Calculated properties

HSE predicts that Rh incorporated on the B sublattice (Rh$_{\mathrm{B}}$) in cubic BAs has a full width at half maximum of the emission band at 300 K for electron capture at charge +1 of 0.34 eV. RPBE on r²SCAN+rVV10 geometries predicts that the Mo(110)/wz-Al$_{0.67}$Sc$_{0.33}$N(0001)/Mo(110) heterostructure under short-circuit conditions (8 cation planes thick, ordered alloy with zigzag chains of the rarer cation, bcc Mo strained to fit the film, single domain, with Si in place of all the outermost cations at its top interface) (remark: not checked against measurements; an interface reacted; such voltages were far off in lab checks, mostly with the wrong sign) has a built-in potential at zero displacement field (top minus bottom electron barrier) of 0.20 V. HSE gives the Ti–Mg complex (Ti$_{\mathrm{Si}}$–Mg$_{\mathrm{Si}}$) in β-Si$_3$N$_4$ (total magnetic moment 0 μB for q = -2 and 1 μB for q = -3) (remark: the pair isn't bound at some charges; such values missed their lab check) a lattice relaxation energy in charge state -2, starting from the relaxed structure of charge state -3 of 0.75 eV, a Huang–Rhys factor on the q = -2 potential energy surface, starting from the q = -3 structure of 10, an effective phonon energy ħΩ in charge state -2, along the -2/-3 configuration coordinate of 63 meV, a lattice relaxation energy in charge state -3, starting from the relaxed structure of charge state -2 of 0.73 eV, a Huang–Rhys factor on the q = -3 potential energy surface, starting from the q = -2 structure of 10 and an effective phonon energy ħΩ in charge state -3, along the -2/-3 configuration coordinate of 59 meV. RPBE at r²SCAN's lattice gives the O–C complex (O$_{\mathrm{N}}$–C$_{\mathrm{N}}$) in zinc-blende BN (charge +1, C1 but nearly Cs symmetry, atom: the defect's C, with 4 B as neighbours) an Einstein wavenumber ν̃_E in the stiffest direction with the remaining atoms held fixed (supercell of 96 sites, one k-point) of 978 cm⁻¹.